crystal, symmetry, method, number of electrons in occupied 2p states per O atom, EF-referenced center of mass of the occupied O 2p partial DOS [eV]
AgCu₂O₂(SO₄)₂, #12, r²SCAN, 4.8, -3.77